Calculated properties

[DFT (PBEsol)] BaTiO3 in its perovskite form, epitaxial (001) film, 0% in-plane biaxial strain, R3m symmetry, axes a_pc ≤ b_pc (remark: not checked against measurements; the cell is polar, so this may be a frozen ferroelectric's response): ionic polarisation using formal charges = 22.7 μC/cm2
[r2SCAN+rVV10] SrTiO3 in its perovskite form, coherently strained (111) film, biaxial ε_∥ = 0%, R3c symmetry, referred to pseudocubic axes with c ≥ b ≥ a (remark: not checked against measurements; functionals disagree on whether it's polar; the cell is polar, so this may be a frozen ferroelectric's response; its symmetry isn't settled; omits the quantum motion that keeps real SrTiO3 non-polar): ionic polarisation using formal charges = 8.6 μC/cm2